Within DFT-PBE, ScInAl2N4 (R3m) is found to have a lattice constant a of 3.083 Å and a lattice constant c of 30.25 Å.

Within r2SCAN+rVV10, IrSrO3 (Cmcm) (remark: doubtful) is found to have a density of states within about 0.4 eV of the Fermi level of 0.488 states/eV per atom.

A (0001) slab of indium (P6_3/mmc) (13.6 Å film) was studied in PBEsol+SOC (remark: doubtful: it includes the strain energy of another functional's geometry), where its surface energy equals 0.45 J/m². In the lab, In (I4/mmm) shows a mean surface energy of 0.63 J/m² (generally measured just below the melting point).

Within optB88-vdW, the (100) surface of SnSi2CGe2 (Imm2) (7.2 Å film) is found to have a density of states within about 0.2 eV of the Fermi level of 0.265 states/eV per atom.

Ga6AlScO12 (P1) was studied in DFT-r2SCAN (remark: doubtful: the cell and its end members may not have kept one structure), where its energy of mixing from ScGa3O6 and AlGa3O6 in the Cm structure equals 5.613 meV/atom.

Within DFT (LDA), a (10-10) slab of NiAs-type nickel bismuthide (7.1 Å film) is found to have a density of states within about 0.2 eV of the Fermi level of 0.940 states/eV per atom.

Within DFT-PBEsol, a (100) slab of HZO (Pmmn) (3.6 Å film) is found to have a mean distance to the nearest neighbour of 1.979 Å, a distance between the film's outermost nuclei of 1.896 Å and a shortest distance between two atoms of 1.973 Å.

Sn substituting for Sb in LaPtSb (F-43m) (1 in 8) was studied in DFT-PBEsol, where its lattice constant a equals 6.772 Å, its mean distance from the doped site to its 4 nearest neighbours equals 2.909 Å and its change in volume per atom equals 0.338 %.